[HISS] ZrNi₅ (Cmmm), uniaxial strain ∥ [010]: +0.8%: DOS within ~0.2 eV of E_F = 0.310 states/eV per atom, strain energy per atom = 0.333 meV/atom, longitudinal stress in uniaxial tension (+) or compression (−) = 1.141 GPa